{"compound": "methylated a-SiO2 (SiOCH model) with 2.8 Si-CH3 and 1.4 OH per nm²", "system": "reaction [C8H18O3P]* + Ru(tmm)(CO)3 → [C8H18O3P]Ru(tmm)(CO)2* + CO (Ru(tmm)(CO)3 = tricarbonyl(trimethylenemethane)ruthenium) at a full inhibitor layer of octylphosphonic acid (bound by OctPO3H2 + OH* → PC8H18O3* + H2O; 0.7 per nm²), 10 Pa gas pressure, 1.45 nm² cell", "method": "transition-state theory on rev-vdW-DF2//r2SCAN+rVV10", "remark": "not checked against measurements; one patch of a glass that a learned potential made; the separated products may be too high; the slab may have a lower form; with estimated vibrations", "Ea for desorption of the gaseous product (Arrhenius, 250 °C) [eV]": 0.17, "base-10 logarithm of the product desorption rate constant in s⁻¹ at 250 °C": 12.3}